Calculated properties

r²SCANh run on Ag8BiRh7S16 (space group Cm, no. 8) finished: energy of formation = -0.47 eV per atom
RPBE run on GdNi2Ge2 (space group I4/mmm), (001) surface, slab: large finished: adsorption energy of O by RPBE = -1.186 eV
r²SCAN run on AgReO4 (space group I4_1/a, no. 88), neutral V_O defect, O-rich limit finished: defect formation energy = 3.84 eV
r²SCAN run on CaAgP (space group P6_3/mmc, no. 194) finished: shear modulus = 38 GPa, Young's modulus = 95 GPa
r²SCAN+rVV10 run on Sr3GdAl8 (space group R3m) finished: energy of formation = -0.34 eV per atom
GGA-PBEsol run on Mg16S15Br (space group I-43m, no. 217) finished: energy of formation = -1.34 eV per atom
r²SCAN run on IrB2 (space group Pmmn), dilute Co solute finished: heat of solution of Co = -0.34 eV, heat of solution of Co at saturation = 0.24 eV, change of volume by one atom of Co = -4.9 Å³
r²SCAN run on Y5Re2O12 (space group C2/m, no. 12) finished: density = 6.74 g/cm³, energy above competing phases = -15 meV/atom, cohesive energy = 6.86 eV/atom